AlN:Ca,Hf (8.33 and 8.33 cat%, respectively), layered hexagonal structure with the layers fixed flat (clamped to the wurtzite phase's (0001) plane at +3% biaxial strain, one quasi-random Al40Ca4Hf4N48 cell) was studied in r²SCAN+rVV10, where its effective coordination number of N equals 3.9 and its mean bond distance of N to its bonded neighbours equals 1.932 Å.